Calculated properties

HSE06 predicts that C_N–V_N in c-boron nitride (charge +1, spin 1/2, about Cs symmetry, nucleus: N with 4 B at 1.56 to 1.57 Å, 6.64 Å from the atom with the most spin) has a nitrogen-14 hyperfine interaction tensor eigenvalue closest to zero of 1.60 MHz, a principal component of A(¹⁴N) with the second-largest magnitude of 1.64 MHz, a ¹⁴N HFC tensor principal value of greatest magnitude of 2.55 MHz and a part of the ¹⁴N hyperfine constant a_iso due to core-electron spin polarization of -0.23 MHz.